Simulation summary

Within DFT (r2SCAN), the (01-1) surface of CuSeO3 (P-1) (ending in Se (out of SeO) over O, half a plane of Cu, O (out of SeO) and O) is found to have a magnetic moment within the atomic spheres of the uppermost Cu atoms of 0.62 Bohr magnetons.

Within DFT (r2SCAN), the neutral germanium vacancy (V_Ge) in orthorhombic MgGeN2 (Ge-rich) is found to have a net moment change of 0.0 Bohr magnetons.

The vacancy-vacancy pair (V_O–V_O) in quartz-type GeO2 was studied in DFT (r2SCAN) (remark: v_O–v_O(+4) may not be converged; v_O–v_O(+2) may not be converged), where its transition level (4+/2+) above E_v equals 1.36 eV.

The hydrogen interstitial (H_i) in trigonal ZnS (P3m1, trigonal) was studied in r²SCAN with HSE06 band edges, where its transition level (+/−) above E_v equals 2.15 eV and its transition level (+/−) below E_c equals 1.23 eV.